Computed values

According to PBEsol+DMFT, Ca2FeN2 in C2/m (remark: not the ground state) has a largest long-lived d-shell local moment in the paramagnetic state of 2.750 μB and a largest instantaneous d-shell magnetic moment of 2.983 μB.
According to WC, a neutral As interstitial in Al<sub>5</sub>As<sub>3</sub>Se<sub>3</sub> in Pm (periodic cell with 33 atoms) has a total spin magnetic moment of the cell of 0.988 μB and a highest spin magnetic moment among all atomic sites of 0.457 μB.
At the r²SCAN level, Pd substituting for Al (12-fold site) in Fe5Al8 in I-43m (1 in 16) (remark: doubtful) shows a total spin magnetic moment of the cell of 18.82 μB.
In the lab, SiC (6H, P63mc) shows a hole mass of 1 m_e (p-type, Hall measurements). In the lab, SiC (phase not stated) shows a shear modulus of 168 GPa (298 K) and a Young's modulus of 410 GPa (ceramic, 293 K). According to N12, SiC in P42/mnm has a hole conductivity effective mass (directional harmonic mean) of 0.575 m₀, a polycrystalline shear modulus in the Voigt-Reuss-Hill approximation of 153.0 GPa, a Young's modulus (Voigt–Reuss–Hill average) of 372.2 GPa, a c<sub>11</sub> of 385.7 GPa, a c<sub>12</sub> of 135.8 GPa and a c<sub>13</sub> of 97.72 GPa.
According to HSE06, the (10-10) surface of Nb2CoAl3 in P63/mmc (4.4 Å film) has an average DOS within approximately ±0.2 eV of the Fermi level of 0.450 states/eV per atom, a spin polarization ratio near the Fermi energy of 11.62 % and a highest spin magnetic moment among all atomic sites of 1.350 μB.
According to r²SCAN, Nb<sub>6</sub>BiSb in Pm-3 has a D<sub>calc</sub> of 9.823 g cm⁻³, an average nearest-neighbour interatomic distance of 2.711 Å, an average nearest-neighbor distance around Bi (CN = 12) of 2.979 Å and an average nearest-neighbor distance around Sb (CN = 12) of 2.964 Å.
According to PET-MAD-S 1.6 (machine-learned potential), TiRhZn in P-3m1 has a volume of 14.5 Å^3/atom.
According to MACE-MPA-0 (machine-learned potential), a substitutional In impurity at the Mn site in Y<sub>2</sub>MnSe<sub>4</sub> in I4<sub>1</sub>/amd (substituted fraction x = 1/4) has a ΔE<sub>sub</sub> of 0.00 eV.
According to r2SCAN+rVV10, a substitutional Bi impurity at the Se site (site 3 of 3) in Hf<sub>2</sub>SnSSe<sub>5</sub> in Cm (substituted fraction x = 1/30) (remark: doubtful: it includes the strain energy of another functional's geometry) has a ΔE<sub>sub</sub> of 2.02 eV.
At the r²SCAN level, a substitutional Sc impurity at the Y site in YIrGa in Pnma (substituted fraction x = 1/8) shows a unit-cell parameter a of 6.784 Å, a lattice parameter b of 4.307 Å, a c-axis length of 7.681 Å, an average distance from the dopant site to its 16 nearest neighbors of 3.198 Å and a volume change per atom of -1.283 %.
According to rVV10, Pt<sub>2</sub>PdSe<sub>6</sub> in P-31m has an average DOS within approximately ±0.4 eV of the Fermi level of 0.321 states/eV per atom.
At the PBEsol+DMFT level, Co<sub>3</sub>NiSe<sub>7</sub>S in Cm shows a largest long-lived d-shell local moment in the paramagnetic state of 0.120 μB, a largest instantaneous d-shell magnetic moment of 1.361 μB and a mass enhancement m*/m of 1.130.
According to HISS, the (100) surface plane of PdGaAl in I4mm (10.0 Å thick layer) has a computed bandgap energy of 0.00 eV.
According to r2SCAN+D4, a substitutional Ga impurity at the Al site in AlBP<sub>2</sub> in Pmn2<sub>1</sub> (substituted fraction x = 1/8) has a computed maximum gap around the Fermi energy of 0.763 eV and a computed ε(lowest unoccupied) − ε(highest occupied) of 0.763 eV.
At the PBEsol level, the (110) surface of K₂NaRhF₆ (potassium sodium rhodium fluoride) in Fm3̄m, No. 225 (11.8-Å-thick slab) shows an ionisation energy of 4.94 eV.
According to HSE06, a neutral vacancy on the erbium sublattice (V_Er) in ErFe₂Si₂ (erbium iron silicide) in I4/mmm, No. 139 (25-atom host supercell) has an average DOS within approximately ±0.4 eV of the Fermi level of 0.299 states/eV per atom, a spin polarization ratio near the Fermi energy of -10.01 %, a total spin magnetic moment of the cell of 22.81 μB and a highest spin magnetic moment among all atomic sites of 2.975 μB.
According to PBEsol, ordered Ag<sub>3</sub>PTe<sub>3.5</sub>S<sub>0.5</sub> in Pm has an alloy formation enthalpy from the Pmn21 parent compounds Ag<sub>3</sub>PS<sub>4</sub> and Ag<sub>3</sub>PTe<sub>4</sub> of 8.726 meV atom⁻¹.
According to r2SCAN+rVV10, the (11-20) surface plane of Sc<sub>4</sub>Cu<sub>2</sub>ZnAl in R-3m (4.6 Å thick layer) has a specific surface energy of 1.54 J m⁻².
At the HSE06 level, the (110) surface plane of Ta<sub>2</sub>S<sub>3</sub> in P2<sub>1</sub>/m (8.6 Å thick layer) (remark: doubtful: this k-mesh is coarse for a metal) shows an electron affinity of 2.87 eV.
According to PET-OMat-S (machine-learned potential), RhGaSb in F-43m has a bulk elastic modulus of 104 GPa.
At the optB88-vdW level, the (110) surface plane of AuAgSb in F-43m (4.5 Å thick layer) (remark: doubtful) shows a WF of 4.92 eV.
At the HSE06 level, the (110) surface plane of plutonium in Fddd (10.3 Å thick layer) (remark: doubtful: it includes the strain energy of another functional's geometry) shows a specific surface energy of 1.53 J m⁻².
According to r²SCAN, Sr<sub>4</sub>YSe<sub>5</sub> in I4/m has a unit-cell parameter a of 9.712 Å and a c-axis length of 6.149 Å.
According to TPSS, Mg3PdAl3SnGe in P-6 (remark: doubtful: it includes the strain energy of another functional's geometry) has a formation energy of -0.31 eV/atom.
According to r²SCAN, a substitutional Mg impurity at the Zn site in HfPd<sub>9</sub>Zn<sub>2</sub> in P4/mmm (substituted fraction x = 1/4) has a unit-cell parameter a of 3.933 Å, a c-axis length of 11.71 Å, an average distance from the dopant site to its 12 nearest neighbors of 2.782 Å and a volume change per atom of 0.712 %.
According to vdW-DF-C09, a sheet of Cu<sub>2</sub>HfSe<sub>3</sub> in P2<sub>1</sub>/m (2-layer slab) has an electron affinity of 4.51 eV.
According to HSE06, a substitutional S impurity at the O site in RaSrNiWO<sub>6</sub> in F-43m (substituted fraction x = 1/24) (remark: not the ground state; doubtful: it includes the strain energy of another functional's geometry) has a ΔE<sub>sub</sub> of 3.68 eV.
According to CAM-B3LYP, Ni substituting for Al in AlN in F-43m (1 in 27) has a computed ε(lowest unoccupied) − ε(highest occupied) of 5.788 eV, a total spin magnetic moment of the cell of 3 μB and a highest spin magnetic moment among all atomic sites of 1.878 μB.
At the r²SCAN level, a sheet of Hf3Ti2S10 shows an ionisation energy of 6.49 eV.
At the PBEsol level, a substitutional Zn impurity at the Cu site (site 2 of 2) in Cu<sub>3</sub>SbTe<sub>4</sub> in I-42m (substituted fraction x = 1/12) shows an average DOS within approximately ±0.4 eV of the Fermi level of 0.391 states/eV per atom.
According to r²SCAN, Sn substituting for Al in SrAl2Se4 in Cccm (1 in 16) has a total spin magnetic moment of the cell of 1 μB and a highest spin magnetic moment among all atomic sites of 0.183 μB.
According to r2SCAN+D4, the (010) surface plane of Yb<sub>2</sub>OS<sub>2</sub> in P2<sub>1</sub>/c (13.4 Å thick layer) (remark: doubtful: it includes the strain energy of another functional's geometry) has a specific surface energy of 1.40 J m⁻².